NbFe2P2 in I4/mmm by r²SCAN -> formation energy from the elements -0.45 eV atom⁻¹